First-principles data

formula	space group	case	functional	result
tetragonal WGeSi	I4mm	+0.5% biaxial strain in the (001) plane	DFT-PBE	mean density of states in a window of roughly ±0.2 eV centred on E<sub>F</sub> 0.172 states/eV per atom; Fermi-surface average of v<sub>F</sub> 4.686 10⁵ m/s; strain energy E<sub>s</sub> 0.980 meV/atom; average of the two in-plane principal stresses (tension taken as positive) 2.154 GPa
tetragonal Ti<sub>2</sub>PdZn	P4/mmm	+2% biaxial strain in the (001) plane	DFT-PBE	mean density of states in a window of roughly ±0.2 eV centred on E<sub>F</sub> 1.138 states/eV per atom; Fermi-surface average of v<sub>F</sub> 2.665 10⁵ m/s; average of the two in-plane principal stresses (tension taken as positive) 1.557 GPa